{"formula": "Al6Ge5", "sg": "#167", "case": "Bi substituting for Al, 1 out of 24", "xc": "DFT (r2SCAN)", "unit-cell edge length a [Å]": 11.57, "lattice constant c [Å]": 11.72, "average distance from the dopant site to its 5 nearest neighbors [Å]": 2.893, "volume change per atom [%]": 2.018}
{"formula": "CrSr2O3", "sg": "#71", "xc": "DFT (r2SCAN)", "unit-cell edge length a [Å]": 3.535, "lattice parameter b [Å]": 3.956, "lattice constant c [Å]": 12.92, "mass density [g/cc]": 5.058, "nearest-neighbor distance averaged over all atoms [Å]": 2.167, "mean bond length at the Cr site for 4-fold coordination [Å]": 2.002}
{"formula": "barium titanium oxide", "sg": "#12", "xc": "hybrid DFT (HSE06)", "unit-cell edge length a [Å]": 14.10, "lattice parameter b [Å]": 3.833, "lattice constant c [Å]": 6.674, "mass density [g/cc]": 4.695, "nearest-neighbor distance averaged over all atoms [Å]": 1.991, "angle β between the conventional lattice vectors a and c [°]": 113.8, "experimental value": "BaTiO3 (phase not stated): density = 6.02 g/cm³ (with 0.45 wt% Fe2O3)"}
{"formula": "Ga7MgBa2", "sg": "#115", "case": "point defect Ag_Mg, 1 in 4", "xc": "DFT (r2SCAN)", "unit-cell edge length a [Å]": 4.544, "lattice constant c [Å]": 11.07, "average distance from the dopant site to its 4 nearest neighbors [Å]": 2.664, "volume change per atom [%]": -0.451}
{"formula": "Cu3AgLa2", "sg": "#69", "case": "point defect Au_Ag, 1 in 6", "xc": "DFT (r2SCAN)", "unit-cell edge length a [Å]": 7.760, "lattice parameter b [Å]": 8.828, "lattice constant c [Å]": 15.27, "average distance from the dopant site to its 3 nearest neighbors [Å]": 2.630, "volume change per atom [%]": -0.083}
{"formula": "trichromium dicarbide", "sg": "#63", "case": "point defect Mo_Cr (site 2 of 2), 1 in 18", "xc": "DFT (r2SCAN)", "unit-cell edge length a [Å]": 2.825, "lattice parameter b [Å]": 9.225, "lattice constant c [Å]": 6.880, "average distance from the dopant site to its 4 nearest neighbors [Å]": 2.141, "volume change per atom [%]": 1.732}
{"formula": "Hf3MgN", "sg": "#63", "xc": "DFT (r2SCAN)", "unit-cell edge length a [Å]": 3.266, "lattice parameter b [Å]": 11.83, "lattice constant c [Å]": 9.186}
{"formula": "SrTa3O6", "sg": "R3m", "case": "K substituting for Sr, 1 in 5", "xc": "DFT (r2SCAN)", "unit-cell edge length a [Å]": 12.15, "lattice constant c [Å]": 2.813, "average distance from the dopant site to its 8 nearest neighbors [Å]": 2.649, "volume change per atom [%]": -0.155}
{"formula": "Ti10Si7", "sg": "P-31m", "case": "Ga substituting for Si (12-fold site), 1 in 14", "xc": "DFT (r2SCAN)", "unit-cell edge length a [Å]": 7.568, "lattice constant c [Å]": 5.226, "average distance from the dopant site to its 12 nearest neighbors [Å]": 2.816, "volume change per atom [%]": 0.581}
{"formula": "Cu3TaSe2Te2", "sg": "Cmm2", "xc": "DFT (r2SCAN)", "unit-cell edge length a [Å]": 8.146, "lattice parameter b [Å]": 8.353, "lattice constant c [Å]": 5.800}
{"formula": "TiGe", "sg": "#63", "xc": "DFT (r2SCAN)", "unit-cell edge length a [Å]": 3.620, "lattice parameter b [Å]": 9.569, "lattice constant c [Å]": 3.689, "mass density [g/cc]": 6.263, "nearest-neighbor distance averaged over all atoms [Å]": 2.560, "shortest interatomic distance d_min [Å]": 2.560, "experimental value": "TiGe (orthorhombic, Pmm2): density = 5.86 g/cm³"}
{"formula": "caesium chromium triiodide", "sg": "#60", "case": "point defect Se_I (site 1 of 2), 1 in 24", "xc": "DFT (PBEsol)", "unit-cell edge length a [Å]": 7.923, "lattice parameter b [Å]": 13.81, "lattice constant c [Å]": 6.666, "average distance from the dopant site to its 2 nearest neighbors [Å]": 2.426, "volume change per atom [%]": -0.878}
{"formula": "RuSeTe", "sg": "#14", "case": "point defect P_Te, 1 in 8", "xc": "DFT (r2SCAN)", "unit-cell edge length a [Å]": 6.390, "lattice parameter b [Å]": 6.189, "lattice constant c [Å]": 6.398, "average distance from the dopant site to its 4 nearest neighbors [Å]": 2.472, "volume change per atom [%]": -2.219}
{"formula": "PtPS", "sg": "#198", "case": "point defect Br_S, 1 in 16", "xc": "DFT (r2SCAN)", "unit-cell edge length a [Å]": 5.865, "average distance from the dopant site to its nearest neighbor [Å]": 2.318, "volume change per atom [%]": 1.201}
{"formula": "TaPd6Zn", "sg": "P4/mmm", "xc": "DFT (r2SCAN)", "unit-cell edge length a [Å]": 3.923, "lattice constant c [Å]": 7.734}
{"formula": "Zn2WTi5", "sg": "#139", "xc": "DFT (r2SCAN)", "unit-cell edge length a [Å]": 4.496, "lattice constant c [Å]": 12.64}